When the anatase-type zirconium dioxide (110) surface (7.1 Å thin film) is calculated with HSE06@PBE, the electron affinity is 1.9 eV. When ZrO2 (phase not stated) is measured, the electron affinity is 2.07 eV. When a (110)-oriented surface of Rh-Co-Al compound Rh5CoAl4 (No. 123) (8.3 Å thin film) is calculated with r2SCAN, the surface energy is 2.1 J/m². When the Au-Ag-In compound Au5Ag2In3 (No. 15) is calculated with MACE-MPA-0 (machine-learned potential) (remark: without LO-TO splitting), the highest zone-center phonon frequency is 139 cm⁻¹. When a neutral vacancy on the Pd sublattice (site 3 of 5) in W-Pd-Sn compound WPd12Sn3 (No. 123) (32-atom cell, μi = μi(pure element)) is calculated with HSE06 (remark: doubtful: it includes the strain energy of another functional's geometry), the formation energy is 1.6 eV. When Hg substituting for Zn in La2Ir4ZnGe3 (P-4m2) (1 in 4) is calculated with PET-OMAD-S (machine-learned potential), the substitution energy is 1.0 eV. We ran LDA on Se incorporated on the Br sublattice in Cs2TaBrI5 (No. 107) (1/4 substitution) (remark: doubtful: it includes the strain energy of another functional's geometry) and found that its substitution energy is 0.7 eV. When the Hg2Zn2S3Se (010) surface (No. 8) (10.0 Å thin film) is calculated with HSE06, the ionization potential is 6.3 eV. We ran HSE06 on vanadium incorporated on the Si sublattice in Hf2GeSiO8 (No. 35) (1/4 substitution) and found that its calculated widest gap near the Fermi level is 3.082 eV, its calculated gap between filled and empty levels is 3.082 eV, its net spin moment of the cell is 1 μB and its largest spin moment on one atom is 0.854 μB. We ran HSEsol on the (001) surface of Zr2Ti2C3 (C2/m) (15.8 Å film) and found that its density of states within about 0.2 eV of the Fermi level is 0.462 states/eV per atom. We ran PBEsol on Cd substituting for Mn (next to 4 Nb and 4 Ti) in Ti3NbMn4 (Pmmm) (6.25% Cd) and found that its lattice constant a is 2.986 Å, its lattice constant b is 4.274 Å, its lattice constant c is 8.350 Å, its mean distance from the doped site to its 8 nearest neighbours is 2.722 Å and its change in volume per atom is 2.487 %. When a neutral C interstitial in ThAsS (P4/nmm) (24-atom cell) is calculated with SG4, the density of states within about 0.4 eV of the Fermi level is 0.258 states/eV per atom. We ran PBEsol on a (001)-oriented surface of scandium telluride (ScTe2) (No. 71) (13.5 Å thin film) and found that its work function is 5.1 eV. We ran r2SCAN on Au2AgIn (I-4m2) and found that its volume is 18 Å³ per atom. When a (001)-oriented surface of tungsten tantalum arsenide (WTaAs3) (No. 12) (8.0 Å thin film) is calculated with r2SCAN, the surface energy is 1.2 J/m². When a (001)-oriented surface of Ni-Au-Sn compound NiAuSn4 (No. 14) (13.2 Å thin film) is calculated with PBEsol (remark: doubtful), the density of states within about 0.2 eV of the Fermi level is 0.555 states/eV per atom. We ran PBEsol on SrCaNi4Sn2 (P-6m2) and found that its elastic constant C33 is 85.16 GPa, its elastic constant C44 is 17.74 GPa and its Poisson's ratio (Hill average) is 0.291.